Computed values

[EAM (force field)] Ni2AgCu5 in C2/m: lowest ω_opt(Γ) (< 0 if imaginary) = 26.45 1/cm